Calculated properties

Calculations on substitutional Ga on the Nb site at the 1/2⟨111⟩ 71° mixed dislocation in Nb [Im-3m, No. 229] (dislocation with b = 1/2⟨111⟩ lying along ⟨111⟩ in the (110) slip plane, defect–image distance 8.5 Å along the line) with PBEsol yield a distance between Ga and its closest neighboring atom at the core of 2.59 Å, a Löwdin Q(Ga), core site of -0.77 e, a lowest-energy site to core center distance of 1.5 Å and a percentage excess in Voronoi volume at its preferred site in the pristine core of -4.1 %.

Calculations on an interstitial Ga atom in Si-rich hydrogenated amorphous silicon nitride (a-SiN:H) containing 13 at.% H (net charge +3, mean of per-cell minimum-energy sites) with r2SCAN (remark: this method missed its lab check; the glass is a bond-switching model; charge or spin leaves the guest in some cells) yield a first-neighbour distance of the Ga atom of 2.21 Å.